1. VTaCN (P-6m2): MACE-MPA-0 (machine-learned potential) elastic constant C11 161.6 GPa, elastic constant C12 161.7 GPa, elastic constant C13 115.2 GPa, elastic constant C33 428.5 GPa, elastic constant C44 65.18 GPa
2. Rb3K3OSe2 (Fmm2): HSE06 theoretical smallest direct gap 2.150 eV, hole mass (harmonic mean over directions) 0.830 m_e